First-principles data

RhPb2 (I4/mcm) | DFT (PBEsol) | lattice parameter a: 6.675 Å | unit-cell edge length c: 5.824 Å | crystal density: 13.24 g/cm³ | avg. NN distance r_NN: 2.886 Å | shortest interatomic distance: 2.886 Å [measured: a = 6.664, c = 5.865 Å (C16 type)]